Simulation summary

Compound	Method	Remark	k_AF (T = 300 K) [W/m·K]	Thermal diffusivity at 300 K [mm²/s]
a-O60Bi40	r²SCAN+rVV10	a learned potential made the glass; this method failed its lab check; its conductivities tend to be low	0.456	0.242
a-ZrO2–La2O3 (76.5 mol% ZrO2, 23.5 mol% La2O3)	r²SCAN+rVV10	a learned potential made the glass; this method failed its lab check; its conductivities tend to be low	0.837	0.365
a-ZrO2–SiO2–SrO (60 mol% ZrO2, 27 mol% SiO2, 13 mol% SrO)	r²SCAN+rVV10	a learned potential made the glass; this method failed its lab check; its conductivities tend to be low	0.818	0.362
a-Ge8Te27Se65 (at.%)	r²SCAN+rVV10	a learned potential made the glass; this method failed its lab check; its conductivities tend to be low	0.130	0.105